RbLiSnBrCl5 in P1
functional: r²SCAN
energy of mixing from RbLiSnCl6 and RbLiSnBr6 in the P312 structure: -0.805 meV/atom